Simulation summary

We ran DFT (r2SCAN) on In7P5As2 (space group P1) and found that its calculated largest energy gap near the Fermi level is 0.726 eV and its calculated energy gap between occupied and unoccupied states is 0.726 eV. We ran r²SCAN+rVV10 on a neutral At vacancy (next to 1 Mg and 2 Sn) in a sheet of MgSnAt4 (36-atom cell) and found that its calculated largest energy gap near the Fermi level is 0.782 eV and its calculated energy gap between occupied and unoccupied states is 0.753 eV.